Simulation summary

Crystal, System, Functional, Remark, Nuclear quadrupole coupling constant C_Q of ¹⁷O [MHz]
amorphous gallium-zinc oxide (5:1 Ga:Zn), "O atom (bonded to 2 Ga and 1 Zn; 2.90 Å from the defect) at an O vacancy (charge +2; the missing O was bonded to 3 Ga; nearest metals Ga at 2.3 Å, Ga at 2.3 Å, Ga at 2.6 Å, Ga at 2.8 Å and Ga at 3.5 Å)", LAK on r2SCAN geometries, such values missed their lab check; a learned potential made the glass, -3.42